Simulation summary

[harmonic transition-state theory on optB88-vdW//rev-vdW-DF2] decomposition Si(CH₃)₂(CHCH₂)* → Si(CH₃)₂* + CH₂CH* on θ-CuAl₂(101) with Al/Cu termination (remark: the same calculation in rev-vdW-DF2 missed its lab check on barriers): log10 of the forward rate constant in s⁻¹ (200 °C) = 8.0, log10 of the forward rate constant in s⁻¹ (300 °C) = 9.0, log10 of the forward rate constant in s⁻¹ (400 °C) = 9.7, log10 of the backward rate constant in s⁻¹ (300 °C, per site at unit coverages) = 9.4
[harmonic transition-state theory on r²SCAN+rVV10//rev-vdW-DF2] reaction Ir(C2H4)2(Cp)* → Ir(C2H4)(Cp)* + C2H4* on Ir(211) precovered with 5.5 H per nm², slab cell with a surface area of 1.82 nm² (remark: the same calculation in rev-vdW-DF2 missed its lab check on clean surfaces' barriers; an adsorbate's ring lies on the surface, and has nearly left its metal; may be too fast, as any rise to the separated fragments isn't counted): log10 of the forward rate constant in s⁻¹ (200 °C) = 8.9, log10 of the forward rate constant in s⁻¹ (300 °C) = 9.7, log10 of the forward rate constant in s⁻¹ (400 °C) = 10.2
[harmonic transition-state theory on r²SCAN+rVV10//rev-vdW-DF2] reaction Ni(CH2CHCH2)(Cp)* → Ni(cyclo[CCHCHCHCH])(CH2CHCH2)* + H* on Ni/Si-terminated NiSi(111) precovered with 1.9 (Cp) per nm², slab cell with a surface area of 1.54 nm² (remark: the same calculation in rev-vdW-DF2 missed its lab check on clean surfaces' barriers; may be too fast, as any rise to the separated fragments isn't counted): log10 of the forward rate constant in s⁻¹ (200 °C) = 1.7, log10 of the forward rate constant in s⁻¹ (300 °C) = 3.8, log10 of the forward rate constant in s⁻¹ (400 °C) = 5.3, log10 of the reaction probability per collision from the gas (300 °C, if the layer doesn't block it) = 0.0
[harmonic transition-state theory on r²SCAN+rVV10//rev-vdW-DF2] reaction RuCp2* → Ru(Cp)* + (Cp)* on Ru(0001) precovered with 3.8 CO per nm², slab cell with a surface area of 1.59 nm² (remark: the same calculation in rev-vdW-DF2 missed its lab check on clean surfaces' barriers; the saddle is mainly another motion than the bond's breaking; may be too fast, as any rise to the separated fragments isn't counted): log10 of the forward rate constant in s⁻¹ (200 °C) = -1.3, log10 of the forward rate constant in s⁻¹ (300 °C) = 1.1, log10 of the forward rate constant in s⁻¹ (400 °C) = 2.8
[harmonic transition-state theory on r²SCAN+rVV10//rev-vdW-DF2] the reaction Co(tmeda)Cl2* + Si* → Co(tmeda)Cl* + SiCl* on Co/Si-terminated CoSi2(110), tmeda: tetramethylethylenediamine (remark: the same calculation in rev-vdW-DF2 missed its lab check on barriers): log10 of the forward rate constant in s⁻¹ (200 °C, per site at unit coverages) = 12.2, log10 of the forward rate constant in s⁻¹ (300 °C, per site at unit coverages) = 12.4, log10 of the forward rate constant in s⁻¹ (400 °C, per site at unit coverages) = 12.5, log10 of the backward rate constant in s⁻¹ (300 °C, per site at unit coverages) = 1.7
[harmonic transition-state theory on rev-vdW-DF2] the reaction Al(CH3CH(CH2)CH3)2* + ZrI4* → Al(CH3CH(CH2)CH3)2I* + ZrI3* on Al-terminated D023-ZrAl3(110) (remark: this method missed its lab check on barriers; close to its periodic image, so may depend on the cell's size): log10 of the forward rate constant in s⁻¹ (200 °C, per site at unit coverages) = 6.5, log10 of the forward rate constant in s⁻¹ (300 °C, per site at unit coverages) = 7.6, log10 of the forward rate constant in s⁻¹ (400 °C, per site at unit coverages) = 8.3, log10 of the backward rate constant in s⁻¹ (300 °C, per site at unit coverages) = 11.4
[harmonic transition-state theory on r²SCAN+rVV10//rev-vdW-DF2] elementary step Ru(CH₃C(CH)C(CH₂)CH₃)(CO)₃* → Ru(CO)₃* + CH₃C(CH)C(CH₂)CH₃* over Al–Ru-terminated RuAl(110) (remark: the same calculation in rev-vdW-DF2 missed its lab check on barriers; the barrier may be far too high, as the path may not begin at the reactant's lowest pose; the slab's lower magnetic state isn't used): log10 of the forward rate constant in s⁻¹ (200 °C) = 4.2, log10 of the forward rate constant in s⁻¹ (300 °C) = 6.0, log10 of the forward rate constant in s⁻¹ (400 °C) = 7.2, log10 of the backward rate constant in s⁻¹ (300 °C, per site at unit coverages) = 0.9
[harmonic transition-state theory on RPBE//rev-vdW-DF2] Si(CH₃)₂(OC(CH₃)(CHC(CH₃)(O)))* → Si(CH₃)(OC(CH₃)(CHC(CH₃)(O)))* + CH₃* on the Pt(111) surface: log10 of the forward rate constant in s⁻¹ (200 °C) = 6.5, log10 of the forward rate constant in s⁻¹ (300 °C) = 7.5, log10 of the forward rate constant in s⁻¹ (400 °C) = 8.2, log10 of the backward rate constant in s⁻¹ (300 °C, per site at unit coverages) = 2.2